Calculations on Ti3Fe6InGa2 (Immm) with r2SCAN (remark: doubtful) yield a magnetization M of 0.9 μB/atom.